Formula  Space group  Case  Functional  Remark  Substitution energy [eV]
MgHfZn11  P-1  Al substituting for Zn (next to 10 Zn), 1 in 22  PBEsol  -  0.17
BiAlSr₂O₆  P2₁/c  Sn on the Al site, 1 in 4  PBEsol  -  3.19
alpha-lithia  -  Sn on the Li site, 1 in 16  HSE06  -  6.35
MoSCl₃  P1̄  Se on the Cl site (site 2 of 3), 1 in 24  LDA  doubtful: it includes the strain energy of another functional's geometry  1.09
GaAgSTe  I2₁2₁2₁  Se on the Te site, 1 in 8  PET-OMAD-S+D3(BJ) (machine-learned potential)  -  -0.50
ZnRu₂YLa  Cm  Hf on the Y site, 1 in 6  OFR2  doubtful: it includes the strain energy of another functional's geometry  0.18
RuWHfC  P6̄m2  Re on the W site, 1 in 8  WC  doubtful: it includes the strain energy of another functional's geometry  0.43
kesterite copper zinc tin selenide  -  P on the Sn site, 1 in 4  r2SCAN  -  1.91
NaScPb2O6  R3  Bi substituting for Pb (site 1 of 2), 1 in 6  SCAN  doubtful: it includes the strain energy of another functional's geometry  0.14
TiAl2  I41/amd  Pd substituting for Al (next to 8 Al and 4 Ti), 1 in 16  optB86b-vdW  doubtful: it includes the strain energy of another functional's geometry  -0.77
Au₂Nb  P6/mmm  Pd on the Nb site, 1 in 9  MS-PBEl  doubtful: it includes the strain energy of another functional's geometry  1.17
tellurium(IV) oxide (TeO₂)  C2/c  vanadium on the Te site, 1 in 8  r2SCAN+rVV10  -  -3.29